First-principles data

PBE0-D3(BJ)/SMD//B3LYP-D4 run on HF2⁻-induced splitting of Si(OH)3-OSi(OH)3 (SiO2 model cluster) at its Si–O bond under aqueous conditions, 3 further explicit waters, etchant at 1 mol/L, associative path (remark: this method missed its lab check; the change with temperature is unreliable) finished: log10(k_Eyring/s⁻¹) per bond at 80 °C with 1 mol/L etchant = 5.1
ωB97X-D3(BJ) run on transition state of the gas-phase reaction MoOF4 + SiF(OH)(OSiH3)2 → Mo(OSiF(OSiH3)2)(OH)F4, singlet path; second reactant: a molecular model of a silanol beside a fluoride; surface modeled: silica finished: imag. freq. (abs. value) = 1377 1/cm, net Hirshfeld charge on the first reactant moiety = 0.07 e
r²SCAN on r²SCAN+rVV10 geometries run on bare Ru(0001) surface, intact adsorbed Si2Cl6, coverage 0.99 per nm² (remark: at best metastable, as a reacted form is lower) finished: Φ_(surface+adsorbate) = 4.18 eV
transition-state theory on rev-vdW-DF2//r²SCAN+rVV10 run on pristine Al(111) surface, reaction Cl* + SiMe3* → SiMe3Cl (ligand's removal by a reducing agent's fragment; following SiMe3Cl → SiMe3* + Cl*; the grafted Si is bonded to one Al of the surface), 1.10 nm² cell (remark: not checked against measurements) finished: log k (base 10, s⁻¹), 100 °C = -4.5, log k (base 10, s⁻¹), 200 °C = -1.0, log k (base 10, s⁻¹), 300 °C = 1.3, log k (base 10, s⁻¹), 400 °C = 2.9
RPBE run on O at the Σ13 (431)[-111] symmetric tilt grain boundary in fcc Cu, one solute atom per 0.98 nm² (remark: only its sign in r2SCAN was checked against measurements) finished: Δ(2γ_int) per solute atom in the Rice-Wang model, solute at its most stable site on either fracture surface (negative = embrittling) = -0.96 eV
r²SCAN+rVV10 run on hydroxylated m-HfO2(-111) with singly coordinated and bridging OH at 2.3 and 2.3 per nm² respectively, after HCl adsorption of 3.1 per nm², 1.31 nm² cell (remark: a rebuilt layer, which a real surface needn't reach; from a provisional projection) finished: mean Cl-Hf ICOHP for added Cl bonded to 1 Hf = -3.70 eV, ICOBI bond index of the Cl–Hf bonds, averaged over added Cl with Hf coordination number 1 = 0.57
r²SCAN+rVV10 run on Si(100)-(2×1), with one OH and one H on each dimer, and every OH on the same side of the row, etch step (*Si)2(*SiH)Si(OH) + HCl(g) → (*Si)(*SiH)SiCl(OH) + *SiH (HCl breaking the Si-Si back bond), 1.18 nm² cell finished: equilibrium length of the newly formed Si-Cl bond in the optimized product structure = 2.08 angstrom, equilibrium length of the newly formed Si-H bond in the optimized product structure = 1.49 angstrom
r²SCAN+rVV10 run on hydroxylated MgO(111), with 13.1 bridging OH per nm², N atom (in C6H18HfN3; bonded to 2 C and Hf; accepting an H bond from O; one of 3 alike) of the adsorbed product of the step O-H* + Hf(NMe2)4 → O-Hf(NMe2)3* + HNMe2, coverage 1.09 per nm² (remark: the product may have lower forms) finished: distance from N to its nearest bonded C neighbour = 1.44 angstrom, maximum N–C bond length = 1.45 angstrom, nitrogen–hafnium bond length = 2.11 angstrom, H···A contact length of the accepted hydrogen bond (D = O) = 2.11 angstrom, height above the topmost non-hydrogen atom of the adsorbate-free surface = 2.7 angstrom
LAK + Landauer transport run on Σ3 (55-1)/(117) [1-10] asymmetric tilt grain boundary in iridium, fcc phase (remark: the same calculation in r2SCAN missed its lab check) finished: RA product = 0.457 fΩ m², mean electron reflectivity seen from the (55-1) grain = 47.2 %, mean electron reflectivity seen from the (117) grain = 48.0 %, Landauer G/A = 1.041 ×10¹⁵ S/m²
rev-vdW-DF2 run on ZrBr4 adsorbed on Si-terminated ZrSi2(021) (axes c < a < b) (remark: this method missed its lab check on binding energies) finished: harmonic free energy of adsorption at 10 Pa and 200 °C = -0.36 eV, harmonic free energy of adsorption at 10 Pa and 300 °C = -0.08 eV, harmonic free energy of adsorption at 10 Pa and 400 °C = 0.19 eV
HSE06 ΔSCF on r²SCAN+rVV10 geometries run on hydroxylated α-Al2O3(0001), with 15.3 bridging OH per nm², C atom (in C3H7Cl2Si; bonded to 2 H, C and Si) of the adsorbed product of the step O-H* + Si(nPr)Cl3 → O-Si(nPr)Cl2* + HCl, coverage 0.73 per nm² (remark: not checked against measurements; the product may have lower forms) finished: core-level C 1s binding-energy shift (relative to C bonded to 2 H, C and Si in gaseous Si(nPr)Cl3) = -2.24 eV
RPBE run on Pt2Si (I4/mmm) (remark: not checked against measurements) finished: spin-summed Fermi surface area = 27.5 Å⁻², mean Fermi velocity v_F = 11.3 ×10⁵ m/s, N(E_F) = 0.255 states/(eV atom)
TASK run on H_i near the a-Al2O3/a-SiO2 interface, 1.5 Å into the amorphous SiO2 from interface 2, bonded to 1 O at charge +1, bonded to 1 Al at charge -1 (remark: one site in one model; the same calculation in HSE06 missed its lab check) finished: thermodynamic charge-state transition energy (+1/-1) measured from the valence band top of amorphous Al2O3 = 3.14 eV
DD-PBE0 on HSE06 geometries run on ordered Hf0.5Zr0.5O2 (Pc), oxygen vacancy next to the hydrogen interstitial, polar orthorhombic phase, Hf and Zr in alternate (001) planes, charge -2, spin 1/2, on the O site with 1 Hf and 2 Zr at a mean 2.11 Å, about C1 symmetry, nucleus: O with 1 Hf at 2.09 Å and 2 Zr at 2.10 to 2.13 Å, 3.59 Å from the atom with the most spin finished: Fermi contact hyperfine coupling a_iso of ¹⁷O = -5.69 MHz, anisotropic ¹⁷O hyperfine coupling constant b (A∥ = a + 2b) = -3.74 MHz, ¹⁷O nuclear quadrupole coupling e²Qq/h = 1.71 MHz, net unpaired spin inside the atomic Voronoi polyhedron = 0.041 electrons
optB88-vdW//rev-vdW-DF2 run on surface reaction NH2_ad → NH_ad + H_ad on Si-terminated MoSi2(112) (tetragonal phase) in the presence of 9.7 coadsorbed N per nm², 1.24 nm² cell (remark: not checked against measurements; the surface itself rearranges; the layer rearranges into a lower form than its reference; the layer has a lower arrangement that the search missed; may include a further rebuilding of the surface) finished: Δ_rE for separately adsorbed species = -0.49 eV
binary-encounter-Bethe (BEB) theory on Hartree-Fock orbitals with an ωB97M-V threshold run on gaseous WBr, name: tungsten monobromide (remark: not checked against measurements; its ionization threshold is unsure; Hartree-Fock's electronic state may differ from DFT's) finished: σ_max (total electron-impact ionization) = 10.3 Å², incident electron energy at maximum ionization cross section = 58 eV
detailed balance with unit sticking on rev-vdW-DF2 run on NO adsorbed on Mo(110) (remark: this method missed its lab check on binding energies) finished: desorption rate constant at 200 °C, log10(k/s⁻¹) = -23.5, desorption rate constant at 300 °C, log10(k/s⁻¹) = -16.5, desorption rate constant at 400 °C, log10(k/s⁻¹) = -11.5
optB88-vdW//rev-vdW-DF2 run on reaction dmap* → CH3N(CH3)CHCH(CH3)O* + H* on Ni/Si-terminated NiSi(111), dmap: 1-dimethylamino-2-propoxide (remark: the same calculation in rev-vdW-DF2 missed its lab check) finished: forward barrier E_a,fwd, referenced to the adsorbed reactant = 1.44 eV
HSE06 ΔSCF on r²SCAN geometries run on Si2N2O (Cmc21), C on N's site, charge -1, atom: O with 2 Si at 1.60 to 1.65 Å, 2.8 Å from the defect (remark: such values missed their lab check) finished: change in oxygen 1s binding energy from its perfect-crystal value = -1.00 eV
r²SCAN+rVV10 run on Pd_ad on free-standing ML h-BN (remark: such values missed their lab check) finished: (1+/0) level relative to the valence band maximum = -0.09 eV, charge-state transition energy E(+1/0) on the absolute vacuum scale = -6.13 eV, (0/1−) level relative to the valence band maximum = 4.39 eV, charge-state transition energy E(0/-1) on the absolute vacuum scale = -1.65 eV
PBEsol on HSE06 geometries run on amorphous Al2O3/amorphous InGaZn4O7 heterostructure, C on O's site with added H (charge -1; 1.6 Å into the amorphous InGaZn4O7 from the interface; nearest its centre are C at 0.5 Å, H at 0.5 Å and Zn at 2.0 Å) in a stack (remark: atoms' shifts narrowly missed their lab check; one small model of the interface; a lower structure may be missing) finished: defect-induced initial-state Zn 2p binding-energy shift for one atom 2.0 Å from the defect center (lower-valued of 2 site types at that distance) = -0.11 eV, defect-induced Zn 2p core-level binding energy shift (initial-state approximation, single atom at 2.0 Å from the defect centre, higher-valued of 2 groups there) = -0.05 eV, initial-state Zn 2p binding energy shift due to the defect, for a single atom 2.2 Å from the defect centre = -0.29 eV, initial-state Zn 2p binding energy shift due to the defect, for a single atom 2.4 Å from the defect centre = -0.03 eV, initial-state O 1s binding energy shift due to the defect, for a single atom 2.6 Å from the defect centre = -0.48 eV, initial-state O 1s binding energy shift due to the defect, for a single atom 2.9 Å from the defect centre = -0.49 eV
rev-vdW-DF2 run on the reaction Al(CH3CH(CH2)CH3)* → Al* + CH3CH(CH2)CH3* on Al/Sc-terminated Al3Sc(111) (remark: this method missed its lab check) finished: forward barrier E_a,fwd, referenced to the adsorbed reactant = 1.19 eV
r2SCAN run on amorphous In-Ga-Zn-O (In:Ga:Zn = 2:2:1), O atom (bonded to 2 In and 1 Ga; 2.93 Å from the defect) at interstitial H (charge -1; as a hydroxyl; nearest metals Zn at 2.5 Å, In at 2.7 Å, Zn at 2.7 Å, In at 3.0 Å and Ga at 3.1 Å) (remark: such values missed their lab check; a learned potential made the glass; metals trap two of the electrons, and in HSE06 such forms are almost never as stable as charge +1) finished: ¹⁷O quadrupole coupling C_Q (eQV_zz/h) = 5.07 MHz, η_Q = 0.56
RPBE on rescaled r²SCAN geometries run on CuAl2 (I4/mcm), neutral copper vacancy, removed Cu referred to the pure element (remark: not checked against measurements) finished: formation energy E_f = 1.02 eV
ωB97M-V//ωB97X-D3(BJ) run on gas-phase dissociation ZrCl3(StBu)⁻ → ZrCl3⁻ + StBu (remark: not checked against measurements; a ground state's spin is unsure) finished: reaction energy for dissociation at 0 K = 3.83 eV
B2GP-PLYP-D3(BJ)//ωB97X-D3(BJ) run on reaction CF3CH2(g) + e⁻ → CF3⁺(g) + CH2(g) + 2e⁻, parent molecule: 2,2,2-trifluoroethyl radical (remark: not checked against measurements) finished: thermochemical threshold at 0 K = 13.58 eV
HSE06 ΔSCF on r²SCAN+rVV10 geometries run on dried amorphous SiO2 substrate with exposed, strained silicon sites and 1.4 × 10¹⁴ free OH groups per cm², N atom (bonded to 3 C, and to Si of the surface) of intact adsorbed NEt3, coverage 0.69 per nm² (remark: not checked against measurements; one small patch, and a learned potential made the glass; the surface is metastable, as it has a lower form) finished: core-level N 1s binding-energy shift (relative to N bonded to 3 C in gaseous NEt3) = 2.51 eV
PBEsol ΔSCF on r²SCAN geometries run on α-CaF2, substitutional sodium on the calcium site, charge -1, atom: F with 3 Ca at 2.30 Å and 1 Na at 2.43 Å, 2.4 Å from the defect (remark: such values missed their lab check, which had only other elements) finished: change in fluorine 1s binding energy from its perfect-crystal value = -0.86 eV
r²SCAN ΔSCF run on amorphous InGaZnO4 with a low mass density of 5.24 g cm⁻³, Ga atom (neighbours O at 1.80, 1.84, 1.86 and 1.88 Å; nearest metal Zn at 3.15 Å; 2.41 Å from the defect) at interstitial H (charge +1; as a hydroxyl; nearest metals Ga at 2.4 Å, In at 2.6 Å, Zn at 3.2 Å, Zn at 3.4 Å and Ga at 3.8 Å) (remark: not checked against measurements; a learned potential made the glass; the structure isn't a minimum in HSE06; without the cell's charged background, about 0.2 eV higher per unit of positive charge) finished: XPS chemical shift ΔE_b of the Ga 2p level relative to its mean in the defect-free film = 0.35 eV
rev-vdW-DF2//r²SCAN+rVV10 run on β-Si3N4(0001) with 6.0 NH2 and 6.0 NH per nm², reaction N-H* + HfCp(NMe2)3 → N-Hf(NMe2)3* + CpH (first ligand exchange), 1.50 nm² cell (remark: not checked against measurements) finished: adsorption energy prior to reaction, negative for binding = -0.65 eV, net reaction energy including product desorption, from separated reactants to separated products = 0.39 eV, reaction energy for the lowest-energy site found, between separated reactants and separated products = 0.29 eV, ΔE_rxn from the separated reactants to the adsorbed products, prior to desorption = 0.06 eV, desorption energy of the gaseous product = 0.34 eV
r2SCAN run on SiGe (F-43m) with P on 3.12% of the Si sites (7.3×10²⁰ cm⁻³), ordered alloy, periodic array of neutral dopants, at the undoped r2SCAN lattice, no spin-orbit coupling (remark: the same calculation in HSE06 missed its lab check) finished: rigid-band electron optical effective mass of the undoped host at equal carrier density = 0.370 m0, unscreened plasma energy of the undoped host in the rigid-band approximation at the same electron concentration = 1.65 eV
PBE0-D4//rev-vdW-DF2 run on gaseous W2(O2CCF3)4 in the saturated vapor over solid W2(O2CCF3)4, molecules joined by long bonds, space group P-1, 1 formula unit per primitive cell, hypothetical packing copied from the Mo analogue (remark: the same calculation in rev-vdW-DF2 missed its lab check on differences between like compounds; melting and decomposition are ignored; this method overstates metal-organics' vapor pressures, on average over tenfold; a very soft mode may overstate the entropy and pressure) finished: mole fraction at the temperature giving a vapor pressure of 1 Torr = 1